spin-polarised G₀W₀@r²SCAN (with PBE+U's spin-orbit coupling added) predicts that FeRb$_{3}$F$_{6}$ (Fm$\bar{3}$m, no. 225) has a CBM spin splitting (G0W0+SOC, r²SCAN starting point) of 1.22 eV, a r2SCAN+G0W0 band gap with SOC of 6.81 eV and an energy of the lowest unoccupied d level above the conduction band minimum (G0W0 on r2SCAN, with SOC) of 0.00 eV.
spin-polarised G₀W₀@r²SCAN (with PBEsol+U's spin-orbit coupling added) gives MnBa$_{2}$TeO$_{6}$ (Fm$\bar{3}$m, no. 225) a CBM spin splitting (G0W0+SOC, r²SCAN starting point) of 0.00 eV, a r2SCAN+G0W0 band gap with SOC of 2.33 eV and an energy of the lowest unoccupied d level above the conduction band minimum (G0W0 on r2SCAN, with SOC) of 3.12 eV.